ordered In<sub>0.75</sub>Ga<sub>0.25</sub>Sb [Cm] by DFT-PBE -> cell volume per atom 34.8 Å3/atom
BGaP<sub>2</sub> [P3m1] by DFT-PBEsol (remark: without LO-TO splitting) -> highest phonon wavenumber at q = 0 (without LO–TO splitting) 727 cm-1
GaP [R-3m] by DFT (LDA) (remark: doubtful) -> static relative permittivity 13.6; vs experiment: GaP (zincblende, F-43m): static permittivity = 11.1 (298 K)
ordered In<sub>0.5</sub>Ga<sub>0.5</sub>Sb [P3m1], -3.6% uniaxial strain along [11-20] by RPBE+D3 -> cell volume per atom 32.1 Å3/atom